Calculated properties

Crystal & Case & Theory & Remark & ΔE$_{IS}$ vs. DB⁰ + H$_2$O(g) [eV] \\
\hline
a Ge dangling bond (backed by three Si) near the interface of SiO2 on relaxed Si0.75Ge0.25(001) & 0.5 Å into the Si0.75Ge0.25 from interface 2, total charge 0, reaction: Ge• + H2O → Ge-OH + H & r2SCAN+rVV10 & one path at one site in one model; the released atom ends up bonded, not free; the reactants have a lower arrangement; not checked against measurements & -0.25 \\
Si DB with Si_2O backbonding near the HfO$_2$/Si(001) interface & 0.6 Å into the Si from interface 2, the lower (001) face of Si against HfO2, total charge 0, reaction: Si• + H2O → Si-OH + H & LC-ωPBE & one path at one site in one model; the released atom ends up bonded, not free; an end point may not be fully relaxed; the path dips below its start; not checked against measurements & -0.26 \\